Computed values

MgSc3 (space group Imm2) was studied in DFT (PBEsol), where its calculated band gap equals 0.00 eV.
BNbO4 (space group I41/amd) was studied in DFT (PBE), where its calculated smallest direct gap equals 2.704 eV.
Within DFT (PBE), Ti substituting for Fe (site 1 of 2) in BiFe2AlO6 (space group R3) (1 in 8) is found to have a lattice constant a of 5.260 Å, a lattice constant c of 14.20 Å, a mean distance from the doped site to its 6 nearest neighbours of 1.999 Å and a change in volume per atom of 0.616 %.
Within BLYP, the (100) surface of lautite (CuAsS) (space group Pnma) (d_slab = 22.5 Å) is found to have an ionization energy of 4.08 eV.
Within DFT (PBE), the (10-10) surface of TlIn (space group R-3m) (d_slab = 6.0 Å) (remark: doubtful) is found to have a density of states within about 0.2 eV of the Fermi level of 0.407 states/eV per atom.
Within r2SCAN meta-GGA, Cd4SeTe3 (space group Cm) is found to have a mean distance from Cd to its 4 nearest neighbours of 2.797 Å.
Within DFT (PBE), the (11-20) surface of CrSi (space group P63/mmc) (d_slab = 8.3 Å) is found to have a surface energy of 0.71 J/m².
Within rigid-ion Morse (force field), Sr2TiSnO6 (space group Fm-3m) is found to have a highest zone-centre vibration of the computed cell of 872.6 cm⁻¹.
Within HSE06@PBE, the (11-20) surface of Cd2SSe (space group R3m) (d_slab = 8.6 Å) is found to have an ionization energy of 6.47 eV.
Within DFT (PBEsol), the (11-20) surface of CoFe (space group P-6m2) (d_slab = 7.3 Å) is found to have a density of states within about 0.2 eV of the Fermi level of 1.017 states/eV per atom, a spin polarisation near the Fermi level of -71.78 % and a largest spin moment on one atom of 2.918 μB.
The (010) surface of Sn2GeSi (space group Cm) (11.0 Å film) was studied in DFT-LDA (remark: doubtful: it includes the strain energy of another functional's geometry), where its surface energy equals 0.65 J/m².
Within r2SCAN+SOC, a lead dopant on a tantalum site (Pb_Ta) (site 2 of 2) in Hf2Ta2NbC5 (space group Cm) (1 in every 6 substituted) is found to have a density of states within about 0.4 eV of the Fermi level of 0.252 states/eV per atom.
Within PET-OMAD-S (machine-learned potential), Zn7Ag (space group P-6m2) is found to have a formation energy of -0.05 eV per atom.
HfWVC3 (space group P3m1) was studied in PET-OMAD-S (machine-learned potential), where its bulk modulus equals 289 GPa.
Within DFT (PBEsol), the (001) surface of PdNi2 (space group C2/c) (d_slab = 8.4 Å) is found to have a surface energy of 1.93 J/m².
The (010) surface of orthorhombic Cd2SnO4 (d_slab = 5.1 Å) was studied in PBE+D3, where its calculated smallest direct gap equals 0.906 eV.
Neutral iridium on the manganese site (Ir_Mn) in Mn3Ir (space group P63/mmc) (Ir-rich environment, 24 atoms per supercell) was studied in DFT-LDA (remark: doubtful: the run may have ended in a false, metastable or unconverged electronic or spin state), where its formation energy equals -0.31 eV.
Within HSE06 hybrid DFT, a two-dimensional crystal of SnPtS4 is found to have a calculated band gap of 2.17 eV.
A two-dimensional crystal of Hf2VSe6 (space group C2/m) (1L nanosheet) was studied in PBE+D3(BJ), where its work function equals 5.42 eV.
Within DFT (PBEsol), the (001) surface of TaW2 (space group Fmmm) (13.5 Å film) is found to have a density of states within about 0.2 eV of the Fermi level of 0.605 states/eV per atom.
A germanium dopant on a gallium site (Ge_Ga) in InGaSe3 (space group R3c) (25% Ge-doped) was studied in DFT (PBE), where its lattice constant a equals 6.821 Å, its lattice constant c equals 18.45 Å, its mean distance from the doped site to its 6 nearest neighbours equals 2.723 Å and its change in volume per atom equals 1.030 %.
CdSnIBr3 (space group Cm) was studied in rev-vdW-DF2, where its mean distance from Br to its 3 nearest neighbours equals 2.913 Å and its mean distance from I to its 3 nearest neighbours equals 3.102 Å.
The (100) surface of Pd3Fe (space group Pmmn) (d_slab = 8.9 Å) was studied in DFT (PBE), where its mean distance to the nearest neighbour equals 2.662 Å, its distance between the film's outermost nuclei equals 6.757 Å and its shortest distance between two atoms equals 2.604 Å.
A sheet of WTe2 (space group R3m) (1 layer) was studied in PBE0@PBE, where its electron affinity equals 3.02 eV.